## MoSi<sub>2</sub> (space group I4/mmm), S at a vacancy trap on the Si sublattice, S coordinated by 5 Mo and 9 Si
DFT (r2SCAN) results
S LVM energy (lowest of 3 modes, fixed host): 37 meV
ħω_2 of S in the frozen host (ω<sub>1</sub> ≤ ω<sub>2</sub> ≤ ω<sub>3</sub>): 38 meV
energy of the highest of the three local vibrational modes of S in a frozen host lattice: 38 meV

## ZrN (space group Fm-3m), sulfur interstitial, energetically preferred kick-out site, S on the N site with the N atom pushed off-lattice, S coordinated by 6 Zr
DFT (r2SCAN) results
S LVM energy (lowest of 3 modes, fixed host): 51 meV
ħω_2 of S in the frozen host (ω<sub>1</sub> ≤ ω<sub>2</sub> ≤ ω<sub>3</sub>): 51 meV
energy of the highest of the three local vibrational modes of S in a frozen host lattice: 52 meV

## TaN (space group P-6m2), sulfur interstitial migration, kick-out configuration with S in place of N at the energy minimum, taken at the highest saddle for 3D migration, with 3 Ta and 6 N around S
DFT (r2SCAN) results
ħω of S (softer of two modes perpendicular to the path, fixed host): 89 meV
ħω of S (stiffer of two modes perpendicular to the path, fixed host): 89 meV

## WC (space group P-6m2), S trapped at a vacancy of C, S next to 6 W and 8 C
DFT (r2SCAN) results
S LVM energy (lowest of 3 modes, fixed host): 60 meV
ħω_2 of S in the frozen host (ω<sub>1</sub> ≤ ω<sub>2</sub> ≤ ω<sub>3</sub>): 60 meV
energy of the highest of the three local vibrational modes of S in a frozen host lattice: 63 meV

## TaC (space group Fm-3m), sulfur interstitial, lowest-energy S defect, S replaces C by kick-out, CN = 1 C + 6 Ta, off-lattice displacement of host C
DFT (r2SCAN) results
S LVM energy (lowest of 3 modes, fixed host): 44 meV
ħω_2 of S in the frozen host (ω<sub>1</sub> ≤ ω<sub>2</sub> ≤ ω<sub>3</sub>): 49 meV
energy of the highest of the three local vibrational modes of S in a frozen host lattice: 49 meV